Computed values

Q: What does LAK on r2SCAN geometries give for a Ga atom (neighbours O at 1.86, 1.86, 1.86 and 1.87 Å; nearest metal Ga at 2.86 Å; 2.34 Å from the defect) at an O vacancy (charge +2; the missing O was bonded to 1 In and 3 Ga; nearest metals Ga at 2.1 Å, Ga at 2.2 Å, Ga at 2.3 Å, In at 2.5 Å and Ga at 3.1 Å) in amorphous In-Ga-Zn oxide (In:Ga:Zn = 1:4:1) (remark: such values missed their lab check; a learned potential made the glass; includes a lasting rearrangement of the glass)?
A: The C_Q(⁷¹Ga) is 16.3 MHz and the electric field gradient asymmetry parameter is 0.24.

Task: estimate the HSE06 result for Si-Ti co-doped m-ZrO2 (P21/c), 3.12 cat% Si and 3.12 cat% Ti (stress-free, one quasi-random Zr30SiTiO64 cell) (remark: not checked against measurements).
Answer: theoretical bandgap (counting any defect levels) 4.89 eV

Q: What does r2SCAN molecular dynamics give for the recoil ejection of HfF from the surface of rearranged form of bare monoclinic HfO2(001), then modified (O replaced by 2 F: 2.8 per nm²) (kick along the outward normal to the group HfF as a whole with ligands that it shared with its neighbours, which has 4 Hf-O, 1 Hf-F and 1 F-Hf bonds to the surface and whose Hf lies 1.21 Å below the highest atom, 1.06 nm² cell at 0 K, one trajectory after a recoil of 21.16 eV, the departing fragment being the kicked atoms with any ligands that hung on them, less any that have broken away)?
A: The retarding force on the leaving fragment at 13.07 fs is 5.68 eV/Å, the retarding force on the leaving fragment at 23.72 fs is 5.86 eV/Å, the retarding force on the leaving fragment at 37.65 fs is 6.50 eV/Å, the retarding force on the leaving fragment at 52.64 fs is 6.10 eV/Å, the retarding force on the leaving fragment at 69.54 fs is 5.31 eV/Å and the retarding force on the leaving fragment at 90.71 fs is 3.48 eV/Å.

Q: What does r2SCAN give for H_i defect in amorphous In-Nb oxide, cation ratio In:Nb = 5:1 (charge -1, with H bonded to In at 1.75 Å, In at 2.13 Å, and 2.50 Å from the nearest O) (remark: a learned potential made the glass; this method's wavenumbers just missed their lab check)?
A: The highest H vibrational frequency in the harmonic approximation is 1758 cm^-1 and the Bader net charge on hydrogen is -0.40 e.

Q: What does r2SCAN give for the Mg_B–N_B center in hexagonal BN (at the measured lattice, charge +1, C1 symmetry)?
A: The length of the defect's shortest N-N bond is 1.273 Å and the net spin magnetic moment is 0 μB.

Q: What does ωB97M-V//r2SCAN+rVV10 give for the reaction O-H* + ZrCp(NMe2)3 → O-Zr(C5H5)(NMe2)2* + HNMe2 (first ligand exchange) on Ge(100)-(2×1):OH,H with one OH and one H per dimer and the OH groups aligned along one side of the row (1.28 nm² cell) (remark: r2SCAN+rVV10 missed its lab check on barriers; no saddle was found; the barrier from the intact adsorbed state is unknown)?
A: The energetic span of the reaction path, desorption included (largest rise from any state to a later one) is 0.86 eV.

Task: estimate the r2SCAN molecular dynamics result for one impact of a neutral 25 eV H atom on clean (110) surface of tungsten (incident along the normal, on a line that passes 0.87 Å from W at the top and 0.84 Å from W 2.1 Å below the top, slab at 0 K, depths below the host's highest atom, negative above it) (remark: one trajectory, not a mean; leaves out the loss to the electrons, which may be larger).
Answer: depth coordinate of the projectile at time 5.6 fs 0.66 Å, depth coordinate of the projectile at time 6.5 fs 1.09 Å, depth coordinate of the projectile at time 18.3 fs 6.03 Å, depth coordinate of the projectile at time 31.6 fs 0.91 Å, depth coordinate of the projectile at time 37.7 fs 1.94 Å and depth coordinate of the projectile at time 43.8 fs 1.07 Å

Task: estimate the r2SCAN+rVV10 result for a C atom (in C14H18Ru; bonded to H and 2 C, and to Ru of the surface; C-C 1.44 Å, C-surface Ru 2.26 Å; one of 2 alike) of reacted Ru(EtCp)2 (rearranged) on adsorbate-free Ru(0001) (coverage 0.99 per nm²) (remark: other products may be lower).
Answer: C-H bond distance 1.08 Å and height relative to the topmost heavy atom of the surface before adsorption 2.3 Å

Task: estimate the ωB97X-D3(BJ) result for the pre-reactive complex for gas-phase ligand exchange between TaH3Cl2 and AlH3 to form TaH4Cl and AlH2Cl (singlet).
Answer: scissile Ta–Cl bond distance 2.28 Å, MBO of the Ta–Cl bond that breaks in the reaction 1.18, scissile Al–H bond distance 1.72 Å, MBO of the Al–H bond that breaks in the reaction 0.40, distance between the Ta and H atoms that become bonded in the reaction 1.87 Å and Ta-H Mayer bond order (bond formed by the reaction) 0.54

Q: What does ωB97M-V/C-PCM//B3LYP-D4 give for the aqueous cleavage of the Si-O bond of Si(OH)3-OAl(OH)3⁻ (a cluster model of a silicate of Al) by water (helped by H3PO4) (3 further explicit waters, etchant at 1 mol/L, associative path) (remark: this method missed its lab check; the change with temperature is unreliable; the metal has fewer neighbors than in many solids, so may react far more easily than its film; the metal may hold too few waters; forms with a further bridge, which can be much lower, were left out)?
A: The lg(k/s⁻¹) per bond from Eyring theory at 80 °C and c(etchant) = 1 mol/L is 2.6 and the lg(k/s⁻¹) per bond from Eyring theory at 160 °C and c(etchant) = 1 mol/L is 2.2.

Q: What does r2SCAN+rVV10//rev-vdW-DF2 give for Si3H8 adsorbed on Si-terminated PtSi(011) (axes b < a < c) precovered with 3.8 CH3 per nm² (1.58 nm² cell) (remark: the same calculation in rev-vdW-DF2 missed its lab check on clean surfaces)?
A: The adsorption energy, with more negative values meaning stronger binding is -0.55 eV and the coverage-induced change in adsorption energy from the clean surface (positive if weaker) is -0.03 eV.

Q: What does DD-PBE0 on HSE06 geometries give for a Mo_Ge center in rutile GeO2 (charge +1, spin 1/2, about D2h symmetry, nucleus: Mo with 6 O at 1.92 to 1.94 Å, part of the defect and with the most spin) (remark: transition-metal guests' couplings missed their lab check; the orbital term is left out, and may be large)?
A: The isotropic ⁹⁵Mo hyperfine coupling a is 62.9 MHz and the anisotropic ⁹⁵Mo hyperfine constant b (A∥ = a + 2b) is 34.2 MHz.

Q: What does G0W0@ωB97X-D3(BJ)//ωB97X-D3(BJ) give for gaseous SnH2(py) (name: dihydrido(pyridine)tin) (remark: not checked against measurements)?
A: The negative of the energy of occupied level 2 relative to vacuum, counted from the highest, degenerate levels grouped is 9.6 eV, the negative of the energy of occupied level 3 relative to vacuum, counted from the highest, degenerate levels grouped is 10.5 eV, the negative of the energy of occupied level 4 relative to vacuum, counted from the highest, degenerate levels grouped is 11.4 eV, the negative of the energy of occupied level 5 relative to vacuum, counted from the highest, degenerate levels grouped is 11.5 eV, the negative of the energy of occupied level 6 relative to vacuum, counted from the highest, degenerate levels grouped is 13.9 eV and the negative of the energy of occupied level 7 relative to vacuum, counted from the highest, degenerate levels grouped is 14.1 eV.

Q: What does r2SCAN give for CdSe [F-43m, No. 216] (in shear on (111) along [11-2], other stresses relaxed)?
A: The strain energy at 1.4% shear strain is 0.2 meV/atom, the strain energy at 3.5% shear strain is 1.1 meV/atom, the strain energy at 7% shear strain is 4.4 meV/atom, the strain energy at 10.5% shear strain is 9.4 meV/atom, the strain energy at 14% shear strain is 15.9 meV/atom and the strain energy at 17.5% shear strain is 23.8 meV/atom.

Q: What does HSE06 give for a Co_Hf center in ordered Hf0.5Zr0.5O2 [Pc, No. 7] (polar orthorhombic phase, Hf and Zr in alternate (001) planes, charge +1, spin 1, about C1 symmetry, nucleus: Co with 6 O at 1.85 to 1.95 Å, part of the defect and with the most spin) (remark: transition-metal guests' couplings missed their lab check; a lower, rearranged state exists; the ground state is unsure; the orbital term is left out, and may be large)?
A: The smallest-magnitude principal value of the ⁵⁹Co hyperfine tensor is 8.27 MHz, the principal component of A(⁵⁹Co) with intermediate magnitude is -23.3 MHz, the largest-magnitude ⁵⁹Co principal HFCC A_ii is -217 MHz and the core-polarization contribution to the isotropic hyperfine coupling of ⁵⁹Co is -149 MHz.

Task: estimate the rev-vdW-DF2 on r2SCAN+rVV10 geometries result for one Sc adatom on free-standing monolayer h-BN with a tetravacancy (one N and its three neighbours removed) whose 6 rim atoms each hold one H (remark: the same calculation in r2SCAN+rVV10 missed its lab check; a lower state that displaces an atom of the sheet isn't counted).
Answer: E_sheet + E_free atom − E_sheet+atom at the most stable site 0.59 eV and most favourable site energy, adatom on the perfect sheet taken as zero -0.06 eV

Task: estimate the r2SCAN on HSE06 geometries result for B on Si's site next to F on O's site in Si2N2O [Cmc21] (charge -1, spin 1/2, about C1 symmetry, nucleus: Si with 1 O at 1.63 Å and 3 N at 1.69 to 1.75 Å, 3.26 Å from the atom with the most spin) (remark: this charge is never the stable one).
Answer: spin density integrated over the atom's Voronoi cell 0.023 electrons

Q: What does r2SCAN ΔSCF on r2SCAN+rVV10 geometries give for a P atom (bonded to 3 N, and to Cu of the surface) of intact adsorbed P(NMe2)3 on adsorbate-free Cu(111) (coverage 1.14 per nm²) (remark: not checked against measurements)?
A: The core-level P 2p3/2 binding-energy shift (relative to P bonded to 3 N in gaseous P(NMe2)3, after adding the adsorbate-free surface's work function) is 0.52 eV, the initial-state part of the P 2p3/2 shift (relative to P bonded to 3 N in gaseous P(NMe2)3, after adding the adsorbate-free surface's work function) is 2.82 eV and the final-state (screening) part of the P 2p3/2 shift (relative to P bonded to 3 N in gaseous P(NMe2)3, after adding the adsorbate-free surface's work function) is -2.30 eV.

Task: estimate the LAK with a full core hole on r2SCAN geometries result for an O atom (of a hydroxyl; neighbours Zn at 1.99 Å (which has 4 O), Zn at 2.04 Å (4 O), Zn at 2.10 Å (5 O); H at 0.966 Å; 0.97 Å from the defect) at interstitial H (charge +1; as a hydroxyl; nearest metals Zn at 2.3 Å, Zn at 2.4 Å, Zn at 2.4 Å, Zn at 2.5 Å and Zn at 2.9 Å) in amorphous In-Zn oxide (In:Zn = 1:5) (remark: such values missed their lab check; a learned potential made the glass; includes a lasting rearrangement of the glass).
Answer: O K-edge absorption onset shift relative to the same atom without the defect 1.53 eV and O K-edge XAS centroid shift vs. the same atom in the defect-free structure 1.04 eV

Q: What does rev-vdW-DF2 give for an ordered monolayer of the sulfonic acid C18H38O3S (R-SO3H → RSO3* + H*, R = octadecyl, H* on a surface anion) on bare (10-10) surface of GaN (remark: not checked against measurements; a small difference, which magnifies errors)?
A: The reaction energy ΔE_r per molecule inserted into the monolayer (from 2.43 to 3.04 molecules/nm², negative if downhill) is -5.4 eV and the reaction energy ΔE_r per molecule inserted into the monolayer (from 3.04 to 4.06 molecules/nm², negative if downhill) is -4.1 eV.

Q: What does r2SCAN give for a free-standing 1.27 nm thick (110) film of Al3Zr [I4/mmm] (D023 structure, 9 atomic layers, both faces Al-terminated, 300 K, current along [1-1-1]) (remark: not checked against measurements)?
A: The ballistic electrical conductance per unit transverse length is 4.85 G₀/nm, the ballistic conductance per unit area is 0.296 ×10¹⁵ S/m², the ballistic conductance per area normalized to the bulk value is 0.944 and the conductivity relative to bulk at the same constant relaxation time is 0.837.

Task: estimate the r2SCAN result for the Ge_Al–V_O center in alpha-Al2O3 [R-3c, No. 167] (net spin 1 μB at charge +2 and 0 μB at charge +1) (remark: one charge is never the lowest (negative U); such values missed their lab check).
Answer: emission linewidth at 0 K for electron capture by the +2 charge state 0.65 eV

Q: What does RPBE on rescaled r2SCAN geometries give for the interstitial-interstitial H–N complex in Rh [Fm-3m, No. 225] (108-site supercell, 2.80 Å apart, sharing 2 host neighbours, H beside 6 Rh, N beside 6 Rh) (remark: not checked against measurements)?
A: The binding energy E_b (positive values indicate an attractive interaction) is -0.031 eV.

Q: What does HSE06-D3(BJ)//r2SCAN+rVV10 give for the ligand transfer F* + SiI(CH3)3 → I* + SiF(CH3)3, which hands I to the added Al atom (originally bonded to 5 F) on defective α-AlF3(01-12) surface with one AlF3 added as an ad-unit (1.92 nm² cell) (remark: r2SCAN+rVV10 missed its lab check on barriers; a higher saddle may lie on the way; a lower path may exist; the barrier may be largely the molecule's release from another site; the product has a lower form)?
A: The effective barrier including desorption, defined as the largest rise from any state to a later state is 1.86 eV.